Calculated properties

| Compound | Method | Remark | Log10 of the doping limit per cm³ |
|---|---|---|---|
| WS2–MoS2 alloy (20% MoS2) doped with Ta to 10^20.56 cm⁻³, grown at 1100 °C, anion share 0.6 and a hydrogen partial pressure of 10^−4 bar, with a post-growth anneal at 675 °C | r2SCAN | hydrogen from H2 or its compound with the anion, whichever gives it the lower chemical potential; in holes, at the solubility limit | 20.83 |